Simulation summary

At the RPBE ΔSCF on r²SCAN+rVV10 geometries level, a surface Ti atom (bonded to 9 Ti, and to 2 O of the adsorbate; 0.2 Å above the adsorbate-free surface's top heavy atom; one of 2 alike) beside reacted RuO4 (split into ORu (on Ti) and 3 × O (on Ti)) on clean Ti(0001) (coverage 0.84 per nm²) (remark: its lab check passed, but had no case like this; other products may be lower) shows a Ti 2p3/2 BE (vs. EF, one-point calibration to experiment) of 454.23 eV and a Ti 2p3/2 CLS relative to the substrate component of 0.49 eV. According to HSE06 ΔSCF on r²SCAN+rVV10 geometries, a surface Ti atom (bonded to 5 O, and to O of the adsorbate; 1.3 Å below the adsorbate-free surface's top heavy atom) beside reacted MoO2Cl2 (split into ClMoO2 (on O and Ti) and Cl (on Ti)) on pristine (110) facet of rutile-type TiO2 (coverage 0.87 per nm²) (remark: its lab check passed, but had no case like this; its calibration, in a metal, may not carry over; other products may be lower; less sure for a transition metal in a compound) has a Ti 2p3/2 core ionization energy (relative to the vacuum level of the surface with no adsorbate, calibrated using one experimental peak) of 464.45 eV. At the LAK ΔSCF on r²SCAN geometries level, a Ti atom (bonded to 5 N at 2.05 to 2.13 Å; 2.2 Å from the defect's centre; 4.2 Å into the electrode from the electrode's outer plane against the amorphous HfO2) at an N vacancy (4.2 Å into the electrode from the electrode's outer plane against the amorphous HfO2) in a stack of amorphous HfO2 and amorphous SiO2 between TiN(001) electrodes with 1.7 more O per nm² (remark: atoms' shifts narrowly missed their lab check; one small model of the interface; the stack has a lower, rebuilt form) shows a Fermi-level-referenced Ti 2p3/2 binding energy (calibrated with one measured line) of 454.77 eV and a Ti 2p binding energy shift with respect to the average peak position within the electrode without the defect of -0.23 eV. According to RPBE ΔSCF on r²SCAN+rVV10 geometries, a Ti atom (in Cl2Ti; bonded to 2 Cl, and to 4 Rh of the surface) of the adsorbed product of the step TiCl3* → TiCl2* + Cl* (earlier: TiCl4 dissociates at its bond to Cl) on clean Rh(111) (coverage 1.01 per nm²) (remark: its lab check passed, but had no case like this; its calibration, in a metal, may not carry over; the product may have lower forms; less sure for a transition metal in a compound) has a Ti 2p3/2 BE (vs. EF, one-point calibration to experiment) of 454.49 eV. At the r²SCAN ΔSCF on r²SCAN+rVV10 geometries level, a Ti atom (in Cl3Ti; bonded to 3 Cl, and to 3 Pt of the surface) of the adsorbed product of the step TiCl4 → TiCl3* + Cl* on clean Pt(111) (coverage 0.94 per nm²) (remark: its lab check passed, but had no case like this; the program warned about the relaxation's electronic state; its calibration, in a metal, may not carry over; the product may have lower forms; less sure for a transition metal in a compound) shows a Ti 2p3/2 BE (vs. EF, one-point calibration to experiment) of 455.50 eV. At the LAK ΔSCF on r²SCAN geometries level, a Ti atom (bonded to 3 O at 1.82 to 2.17 Å and 2 N at 2.09 to 2.21 Å; bonded to the added O; 1.0 Å outside the electrode's outer plane) at interstitial O (1.8 Å into the amorphous Ta2O5 from the electrode's outer plane) in a stack of TiN(001)/a-Ta2O5/TiN(001) MIM structure with 5.2 added oxygen atoms per nm² (remark: atoms' shifts narrowly missed their lab check; one small model of the interface; includes a wider rearrangement of the stack) shows a Fermi-level-referenced Ti 2p3/2 binding energy (calibrated with one measured line) of 456.40 eV and a Ti 2p binding energy shift with respect to the average peak position within the electrode without the defect of 1.48 eV. According to r²SCAN ΔSCF, a Ti atom (bonded to 2 O at 2.01 to 2.12 Å, 3 N at 2.07 to 2.16 Å and 1 Al at 2.88 Å; bonded to the added Al; in the electrode's outer plane that the polarization points towards) at Al on Zr's site (2.8 Å into the orthorhombic Hf0.5Zr0.5O2 from the electrode's outer plane that the polarization points towards) in a stack of TiN(111)/orthorhombic Hf0.5Zr0.5O2/TiN(111) stack (remark: atoms' shifts narrowly missed their lab check; one small model of the interface; the stack's own moments are left out) has a Fermi-level-referenced Ti 2p3/2 binding energy (calibrated with one measured line) of 454.97 eV and a Ti 2p binding energy shift with respect to the average peak position within the electrode without the defect of -0.14 eV. According to PBEsol ΔSCF on r²SCAN+rVV10 geometries, a Ti atom (in C4H12N2Ti; bonded to 2 N, and to 3 W of the surface) of the adsorbed product of the step Ti(NMe2)3* → Ti(NMe2)2* + NMe2* (earlier: Ti(NMe2)4 dissociates at its bond to NMe2) on clean W(110) (coverage 0.88 per nm²) (remark: its lab check passed, but had no case like this; its calibration, in a metal, may not carry over; the product may have lower forms; less sure for a transition metal in a compound) has a Ti 2p3/2 BE (vs. EF, one-point calibration to experiment) of 454.03 eV. According to PBEsol ΔSCF on r²SCAN+rVV10 geometries, a Ti atom (bonded to 4 O, and to Ir of the surface) of intact adsorbed Ti(OMe)4 on clean Ir(111) (coverage 0.98 per nm²) (remark: its lab check passed, but had no case like this; its calibration, in a metal, may not carry over; less sure for a transition metal in a compound) has a Ti 2p3/2 BE (vs. EF, one-point calibration to experiment) of 455.35 eV. At the r²SCAN ΔSCF on r²SCAN+rVV10 geometries level, a surface Ti atom (bonded to 5 N, and to Cl of the adsorbate; 0.1 Å below the adsorbate-free surface's top heavy atom; one of 2 alike) beside intact adsorbed HfCp2Cl2 on bare TiN(100) (coverage 0.86 per nm²) (remark: its lab check passed, but had no case like this; its calibration, in a metal, may not carry over) shows a Ti 2p3/2 BE (vs. EF, one-point calibration to experiment) of 454.89 eV. According to PBEsol ΔSCF on r²SCAN geometries, a Ti atom (bonded to 5 N at 2.08 to 2.17 Å and 1 O at 2.09 Å; bonded to the added O; 4.4 Å into the electrode from the electrode's other outer plane) at interstitial O (2.4 Å into the electrode from the electrode's outer plane) in a stack of MIM structure with a monoclinic HfO2(010) dielectric, TiN(001) electrodes and 7.5 × 10¹⁴ cm⁻² of excess O (remark: atoms' shifts narrowly missed their lab check; one small model of the interface; includes a wider rearrangement of the stack) has a Fermi-level-referenced Ti 2p3/2 binding energy (calibrated with one measured line) of 455.58 eV, a Ti 2p binding energy shift with respect to the average peak position within the electrode without the defect of 0.00 eV, an initial-state contribution to the Ti 2p core-level shift relative to the mean line position inside the electrode without the defect of 0.10 eV and a total minus initial-state Ti 2p core-level shift, both measured from the mean line inside the electrode in the defect-free model of -0.10 eV. According to RPBE ΔSCF on r²SCAN+rVV10 geometries, a surface Ti atom (bonded to 8 Si, and to Cl and Sn of the adsorbate; level with the adsorbate-free surface's top heavy atom; one of 2 alike) beside reacted SnCl4 (split into Cl2Sn (on Si and Ti) and 2 × Cl (on Ti)) on bare C54-TiSi2(001) (coverage 0.64 per nm²) (remark: its lab check passed, but had no case like this; the thin slab distorts; the surface is metastable, as it has a lower form; its calibration, in a metal, may not carry over; other products may be lower) has a Ti 2p3/2 BE (vs. EF, one-point calibration to experiment) of 454.12 eV. At the HSE06 ΔSCF on r²SCAN+rVV10 geometries level, a Ti atom (in C4H12O4Ti; bonded to 4 O, and to O of the surface) of reacted Ti(OMe)4 (turned into C4H13O5Ti (with OH from the slab, on Si)) on OH- and H-passivated Si(100)-2×1 (one of each per dimer, OH lining one side of the row and H the other) (coverage 0.85 per nm²) (remark: its lab check passed, but had no case like this; the surface is metastable, as it has a lower form; its calibration, in a metal, may not carry over; other products may be lower; less sure, as electrons probably drifted into a level that the hole pulls down; less sure for a transition metal in a compound) shows a Ti 2p3/2 core ionization energy (relative to the vacuum level of the surface with no adsorbate, calibrated using one experimental peak) of 461.79 eV. According to RPBE ΔSCF on r²SCAN+rVV10 geometries, a Ti atom (in C6H18N3Ti; bonded to 3 N, and to Ta of the surface) of the adsorbed product of the step Ti(NMe2)4 → Ti(NMe2)3* + NMe2* on bare Ta(110) (coverage 0.81 per nm²) (remark: its lab check passed, but had no case like this; its calibration, in a metal, may not carry over; the product may have lower forms; less sure for a transition metal in a compound) has a Ti 2p3/2 BE (vs. EF, one-point calibration to experiment) of 454.36 eV.